Simulation summary

Within DFT (LDA), a sheet of alpha-SnO in P4/nmm (1 layer) is found to have an ionisation energy of 5.46 eV. Measurements on SnO (P4/nmm) find an ionisation energy of 4.65 eV (film, p-type, measured in air, photoelectron spectroscopy in air).